Compound & Symmetry & System & Functional & Remark & Result \\
\hline
monoclinic Cd₂Hg₂ZnS₅ & Cm & - & HSE06 & - & formation energy -0.60 eV/atom \\
Pd2Cu2InSn & I4mm & +1.6% biaxial strain in the (110) plane, other dimensions held & r2SCAN & without LO-TO splitting & highest zone-center phonon 190 cm-1 \\
tetragonal ZrMoSi₆ & P4/mmm & - & HISS & - & computed band gap 0.00 eV \\
KSbTe2 & C2/c & - & PBEsol & - & shear modulus (Hill average) 5.47 GPa; Young's modulus (Hill average) 14.23 GPa; Poisson's ratio (Hill average) 0.301; longitudinal speed of sound in a polycrystal 2.065 km/s; transverse speed of sound in a polycrystal 1.101 km/s \\
orthorhombic ordered Ti₀.₅Zr₀.₅B & Amm2 & - & r2SCAN & - & volume 12.1 Å³/atom \\
cubic HfRuIrAl & F4̄3m & - & LDA & - & formation energy -0.99 eV/atom \\
monoclinic HgZnSeS & Cc & -2.4% uniaxial strain along [010] & Stillinger-Weber (force field) & - & lowest optical phonon at the zone centre (negative if imaginary) 77.48 cm⁻¹ \\
tetragonal RhAlCu₆ & P4/mmm & - & PET-OMat-S (machine-learned potential) & - & lowest optical phonon at the zone centre (negative if imaginary) 118.3 cm⁻¹ \\
tetragonal Cu₄AgAl₅ & P4/mmm & - & PET-OMat-S (machine-learned potential) & - & lowest optical phonon at the zone centre (negative if imaginary) 35.35 cm⁻¹ \\
K2AuAs & Cmcm & - & PBEsol & - & electron effective mass 0.27 m_e \\
BaCaIrAgN & Imma & -1% biaxial strain in the (001) plane & PET-OMat-S (machine-learned potential) & without LO-TO splitting & highest zone-center phonon 871 cm-1 \\
monoclinic K₂GeBr₄ & C2/m & +1% biaxial strain in the (001) plane, other dimensions held & r2SCAN & without LO-TO splitting & highest zone-center phonon 145 cm-1 \\